We ran GGA-PBE on Hg4ZnTe5 in I-4m2 (remark: without LO-TO splitting) and found that its maximum zone-center phonon frequency (no LO-TO splitting) is 165 cm^-1.
When PtPd2Hg in C2/m is calculated with MACE-MPA-0 (machine-learned potential) (remark: without LO-TO splitting), the maximum zone-center phonon frequency (no LO-TO splitting) is 178 cm^-1.
When Fe2GeSi in P21 is calculated with PET-OMat-S (machine-learned potential) (remark: without LO-TO splitting), the maximum zone-center phonon frequency (no LO-TO splitting) is 428 cm^-1.
When CoCuSi4 in #166 is calculated with PET-OMat-S (machine-learned potential) (remark: without LO-TO splitting), the maximum zone-center phonon frequency (no LO-TO splitting) is 388 cm^-1.
We ran PET-OMAD-S (machine-learned potential) on Ag2CuSn in #11 (remark: without LO-TO splitting) and found that its maximum zone-center phonon frequency (no LO-TO splitting) is 182 cm^-1.
We ran PET-OMat-S (machine-learned potential) on FeCoNi in P3m1 (remark: without LO-TO splitting) and found that its maximum zone-center phonon frequency (no LO-TO splitting) is 266 cm^-1.
We ran PET-MAD-S 1.6 (machine-learned potential) on BaSrBi in Imm2 (remark: without LO-TO splitting) and found that its maximum zone-center phonon frequency (no LO-TO splitting) is 113 cm^-1.
When MgCdCl4 in C2/m is calculated with SevenNet-l3i5+D3(BJ) (machine-learned potential) (remark: without LO-TO splitting), the maximum zone-center phonon frequency (no LO-TO splitting) is 287 cm^-1.
We ran GGA-PBE on InGa4As5 in #44 (remark: without LO-TO splitting) and found that its maximum zone-center phonon frequency (no LO-TO splitting) is 249 cm^-1.
When Cs2AgGaCl6 in P-3m1 is calculated with MACE-MPA-0 (machine-learned potential) (remark: without LO-TO splitting), the maximum zone-center phonon frequency (no LO-TO splitting) is 263 cm^-1.
We ran PBE+D3(BJ) on In2SeS in #160 (remark: without LO-TO splitting) and found that its maximum zone-center phonon frequency (no LO-TO splitting) is 263 cm^-1.
When CdHgSSe in #156 is calculated with Stillinger-Weber (force field) (remark: without LO-TO splitting), the maximum zone-center phonon frequency (no LO-TO splitting) is 344 cm^-1.
We ran PET-OMat-S+D3(BJ) (machine-learned potential) on Sn2GeSi in #160 (remark: without LO-TO splitting) and found that its maximum zone-center phonon frequency (no LO-TO splitting) is 332 cm^-1.
When RuNiGeSi in #4 is calculated with SevenNet-l3i5 (machine-learned potential) (remark: without LO-TO splitting), the maximum zone-center phonon frequency (no LO-TO splitting) is 355 cm^-1.
When TiMoCo in #46 is calculated with MACE-MPA-0 (machine-learned potential) (remark: without LO-TO splitting), the maximum zone-center phonon frequency (no LO-TO splitting) is 254 cm^-1.
We ran SevenNet-l3i5 (machine-learned potential) on HfWN2 in P-6m2 (remark: doubtful: it relaxed to a cell whose proportions differ from the given one's by over 8%; without LO-TO splitting) and found that its maximum zone-center phonon frequency (no LO-TO splitting) is 876 cm^-1.
When Ta2NbSi6 in #21 is calculated with SevenNet-0 (machine-learned potential) (remark: without LO-TO splitting), the maximum zone-center phonon frequency (no LO-TO splitting) is 366 cm^-1.
We ran PET-OMAD-S (machine-learned potential) on HfTi2N3 in Immm (remark: without LO-TO splitting) and found that its maximum zone-center phonon frequency (no LO-TO splitting) is 590 cm^-1.
When ZrTi2N3 in #71 is calculated with MACE-MPA-0 (machine-learned potential) (remark: without LO-TO splitting), the maximum zone-center phonon frequency (no LO-TO splitting) is 543 cm^-1.
When In3Al2As5 in Imm2 is calculated with PET-OMAD-S (machine-learned potential) (remark: without LO-TO splitting), the maximum zone-center phonon frequency (no LO-TO splitting) is 342 cm^-1.
We ran GGA-PBE on AgCuAl2 in #44 (remark: without LO-TO splitting) and found that its maximum zone-center phonon frequency (no LO-TO splitting) is 313 cm^-1.
When Pt2CdSn in #187 is calculated with LDA (remark: without LO-TO splitting), the maximum zone-center phonon frequency (no LO-TO splitting) is 171 cm^-1.
We ran MACE-MPA-0 (machine-learned potential) on Pt3Pd2 in R-3m (remark: without LO-TO splitting) and found that its maximum zone-center phonon frequency (no LO-TO splitting) is 189 cm^-1.
We ran PET-OMAD-S (machine-learned potential) on Ti3MoSi2C6 in C2 (remark: without LO-TO splitting) and found that its maximum zone-center phonon frequency (no LO-TO splitting) is 736 cm^-1.